At the DFT (r2SCAN) level, ZrZnAl2 (P4/mmm, no. 123) shows a wavenumber of the lowest-lying optical phonon at the Brillouin zone centre (negative if imaginary) of 136.7 cm^-1.